First-principles data

1. silicon (Si) (C2/m): r2SCAN meta-GGA calculated band gap 0.42 eV; vs experiment: Si (Fd-3m): band gap 1.09 eV (pure)
2. La2YCuS5 (Pnma): HSE06 hybrid DFT calculated band gap 1.52 eV
3. CuPaSe3 (Cmcm): r2SCAN meta-GGA calculated band gap 0.00 eV
4. NpSbTe4 (C2/m): HSE06 hybrid DFT calculated band gap 0.00 eV
5. strontium iron fluoride (SrFeF5) (Immm): HSE06 hybrid DFT calculated band gap 5.00 eV
6. boron carbide (B4C) (P1): r2SCAN meta-GGA calculated band gap 0.00 eV; vs experiment: B4C (R-3m): band gap 2.09 eV (boron carbide, exact stoichiometry not stated; later revised value)
7. chromium ruthenium selenide (Cr2RuSe4) (P-1): HSE06 hybrid DFT calculated band gap 0.66 eV
8. Cs2YP2S7 (C2): r2SCAN+rVV10 calculated band gap 2.57 eV
9. yttrium manganese fluoride (YMnF7) (P21/c): r2SCAN+U calculated band gap 3.59 eV
10. C14H10BrN3 (Cc): HSE06 hybrid DFT calculated band gap 2.80 eV
11. rubidium bismuth plutonium sulfide (Rb3BiPu3S8) (R-3m): HSE06 hybrid DFT calculated band gap 0.00 eV
12. Cd2(HF2)(PF6)F2 (P-1): r2SCAN meta-GGA calculated band gap 4.84 eV